Calculated properties

| compound | space group | system | theory | remark | maximum zone-center phonon frequency (no LO-TO splitting) [cm⁻¹] |
|---|---|---|---|---|---|
| InBr (indium monobromide) | Cmcm | (010) biaxial strain, ε∥ = -4.5%, ε⊥ = 0 | AM05 | without LO-TO splitting | 98 |
| Pb2GeS3 | Amm2 | - | SevenNet-0 (machine-learned potential) | without LO-TO splitting | 282 |
| CoPdAs | Pnma | - | DFT (LDA) | without LO-TO splitting | 322 |
| FeTi2Si2 | P4/mbm | - | SevenNet-0 (machine-learned potential) | without LO-TO splitting | 452 |
| HfFe4Zn2Ge | P4/mmm | - | MACE-MPA-0 (machine-learned potential) | without LO-TO splitting | 254 |
| Al7P4Sb3 | R3m | - | MACE-MPA-0 (machine-learned potential) | without LO-TO splitting | 425 |
| Fe2Co2In | R-3m | - | PET-OMat-S (machine-learned potential) | without LO-TO splitting | 248 |
| Y2FeNiGe4 | Amm2 | - | SevenNet-0 (machine-learned potential) | without LO-TO splitting | 297 |
| GaGe | F-43m | - | PET-OMat-S (machine-learned potential) | without LO-TO splitting | 166 |
| NbMoSi2C4 | P3m1 | - | DFT (PBEsol) | without LO-TO splitting | 756 |
| SnSi3Sb4S4 | P1 | - | PET-OMat-S+D3(BJ) (machine-learned potential) | without LO-TO splitting | 506 |
| Ti3SnO | Pm-3m | - | DFT (PBEsol) | without LO-TO splitting | 523 |
| Fe7Ni2 | P-3m1 | - | rVV10 | without LO-TO splitting | 268 |
| Ge3Sn6C | R3m | - | PET-OMAD-S (machine-learned potential) | without LO-TO splitting | 514 |
| Sr4Te3 | R-3m | - | DFT (PBEsol) | without LO-TO splitting | 149 |
| PtCu2Te6 | P-31m | - | SevenNet-0 (machine-learned potential) | without LO-TO splitting | 143 |